Calculated properties

ordered LaP0.5Sb0.5 (space group #123) | r2SCAN | DOS within ~0.2 eV of E_F 0.053 states/eV per atom
IrCuAl4 (space group #12) | HSE06 (remark: without LO-TO splitting) | highest optical phonon frequency at Γ 427 1/cm
K5AuI4 (space group #12) | PET-OMAD-S (machine-learned potential) | Hill-averaged shear modulus G_H 5.49 GPa | modulus of elasticity (Hill average) 14.38 GPa | polycrystalline Poisson's ratio ν (Hill average) 0.310 | polycrystalline longitudinal elastic wave velocity v_l 2.358 km/s | isotropic aggregate V_S 1.237 km/s | Debye temperature from elastic wave velocities 118.8 K
TaCuAl (space group P-62m), on the lattice of TaIrAl | LDA | DOS within ~0.2 eV of E_F 0.771 states/eV per atom
CsK3AuCl3 (space group #221), (111)-plane biaxial strain: +3% | r2SCAN (remark: without LO-TO splitting) | highest optical phonon frequency at Γ 155 1/cm
ordered SrAuGe0.5Si0.5 (space group #99) | r2SCAN | ρλ along the c-axis 76.49 10⁻¹⁶ Ω m²
ordered Ba0.5Sr0.5O (space group #51) | r2SCAN | volume per atom 18.9 Å^3/atom
SiC (space group #156), (11-20)-plane biaxial strain: +1.5% | QSGW | theoretical energy band gap 2.83 eV [experimental value: unstrained SiC (phase not stated): band gap = 2.86 eV (298 K, one of two polymorphs)]